Simulation summary

Task: estimate the r2SCAN+rVV10 result for a 5-layer stack of BN in Ab Ca Ac Ba Ab stacking (bottom-up stacking notation, uppercase anions) (remark: not checked against measurements).
Answer: mean electrostatic potential at layer 2's atoms minus layer 1's (from the bottom) -91.2 mV, electron transfer upward from layer 1 to layer 2 2.97 ×10¹² cm⁻², mean electrostatic potential at layer 3's atoms minus layer 2's (from the bottom) -2.8 mV, electron transfer upward from layer 2 to layer 3 -0.02 ×10¹² cm⁻², mean electrostatic potential at layer 4's atoms minus layer 3's (from the bottom) -122.5 mV and electron transfer upward from layer 3 to layer 4 3.25 ×10¹² cm⁻²